First-principles data

crystal & case & functional & remark & result \\
\hline
AlI3 adsorbed on Al/Ir-terminated IrAl(110) precovered with 9.8 F per nm² & 1.02 nm² cell & rev-vdW-DF2 & this method missed its lab check on clean surfaces; the surface itself rearranges; the layer rearranges into a higher form than its reference, and a lower one may exist; an adsorbate has partly split; it may split as it lands; a ligand has nearly left the adsorbed molecule; the layer has a lower arrangement that the search missed; the search may have missed a lower arrangement of the layer; may include a further rebuilding of the surface & E$_{ad}$ (negative = bound) -3.44 eV \\
hydroxylated anatase TiO$_{2}$(001) (4.7 terminal OH per nm²) with adsorbed CF$_{3}$ & coverage 0.78 per nm², intact & rev-vdW-DF2//r2SCAN+rVV10 & not checked against measurements; a self-trapped state could be lower; the gap nearly closes, so it's sensitive to the cell and method; the real surface's reconstruction is left out; at best metastable, as a reacted form is lower in r2SCAN+rVV10; a bond of the surface opens & energy of adsorption, negative when adsorption is favorable -2.07 eV \\
MoH2Cp2 adsorbed on Mo(110) precovered with 10.3 CO per nm² & 1.75 nm² cell & r2SCAN+rVV10//rev-vdW-DF2 & the same calculation in rev-vdW-DF2 missed its lab check on clean surfaces; an adsorbate's ring lies on the surface, and has nearly left its metal; an adsorbed state may be short-lived & E$_{ad}$ (negative = bound) -2.86 eV \\
ZrCp(NMe2)3 adsorbed on Si(111), with one Cl on each top Si atom & coverage 0.87 per nm², intact & HSE06-D3//r2SCAN+rVV10 & not checked against measurements; the gap nearly closes, so it's sensitive to the cell and method & energy of adsorption, negative when adsorption is favorable -0.66 eV \\
RuF₅ on Al-terminated RuAl(100) with 4.7 preadsorbed C₂H₅ per nm² & slab area 1.07 × 10⁻¹⁴ cm² per cell & optB88-vdW//rev-vdW-DF2 & the same calculation in rev-vdW-DF2 missed its lab check on clean surfaces; the layer rearranges into a higher form than its reference, and a lower one may exist; it may split as it lands & E$_{ad}$ (negative = bound) -8.12 eV; change in adsorption energy relative to the clean surface (positive = weaker binding) 1.08 eV \\
Rh(acac)3 adsorbed on Rh(211) precovered with 5.6 CO per nm² & 1.78 nm² cell, acac: acetylacetonate & rev-vdW-DF2 & this method missed its lab check on clean surfaces & E$_{ad}$ (negative = bound) -2.45 eV; change in adsorption energy relative to the clean surface (positive = weaker binding) 0.37 eV \\
SiMe3(NHSiMe3) adsorbed on bare rutile SnO2(110) & coverage 0.78 per nm², intact & RPBE-D3//r2SCAN+rVV10 & not checked against measurements; depends on the slab's thickness; at best metastable, as a reacted form is lower in r2SCAN+rVV10 & energy of adsorption, negative when adsorption is favorable -1.59 eV \\
SiH2I2 adsorbed on bare In0.5Ga0.5As(110) & coverage 0.69 per nm², intact & r2SCAN+rVV10 & this method missed its lab check; the alloy is an ordered stand-in; at best metastable, as a reacted form is lower in r2SCAN+rVV10 & energy of adsorption, negative when adsorption is favorable -0.85 eV \\